First-principles data

Task: estimate the DFT-PBE result for HfO4Si (space group C2).
Answer: average distance from Hf to its 4 nearest neighbors 1.945 Å

Task: estimate the DFT-PBE result for GeHf5N8 (space group Pm).
Answer: average distance from Hf to its 4 nearest neighbors 2.069 Å

Task: estimate the DFT (LDA) result for HfSi2N4 (space group Pm).
Answer: average distance from Hf to its 4 nearest neighbors 2.004 Å

Q: What does DFT-PBEsol give for HfO8TiZr2 (space group I-4) (remark: doubtful)?
A: The average distance from Hf to its 4 nearest neighbors is 2.033 Å.

Task: estimate the DFT-PBE result for Ge3Hf2N8Si (space group Pm).
Answer: average distance from Hf to its 4 nearest neighbors 2.021 Å

Q: What does DFT-PBEsol give for Hf3O8Zr (space group I-42m) (remark: doubtful)?
A: The average distance from Hf to its 4 nearest neighbors is 2.078 Å.

Q: What does DFT-PBEsol give for HfN8Si3Zr2 (space group P1)?
A: The average distance from Hf to its 4 nearest neighbors is 2.087 Å.